First-principles data

(101)-oriented alpha-cristobalite SiO2 with 4.9 Q3 Si-OH surface sites per nm², band of the O-H stretch of weakly hydrogen-bonded OH bonded to Hf and Si (one mode per cell) at the reacting site after the step O-HfCl3* + N2H4 → O-HfCl2(NHNH2)* + HCl (earlier: HfCl4 binds at O-H and loses Cl as HCl), in-plane cell area of 1.6 nm² / PBEsol (remark: the product may have lower forms) / mean internuclear distance r of the bonds taking part in the stretch: 0.989 Å